MS2 predicts that FrRb2Ag3P2 in R-3m, No. 166 has a volume of 29.3 Å³/atom.
r²SCAN predicts that Fe2Pt3Co in C2/m has a density of 15.16 g/cm³, a mean distance to the nearest neighbour of 2.641 Å, a lattice constant a of 8.361 Å, a lattice constant b of 3.861 Å, a lattice constant c of 5.334 Å and a β of the conventional cell of 106.0 °.
LDA predicts that ScBi3S6 in R-3, No. 148 has an electron effective mass of 0.41 m_e.
SevenNet-l3i5 (machine-learned potential) gives Y3LuO in Pm-3m a volume of 23.4 Å³/atom.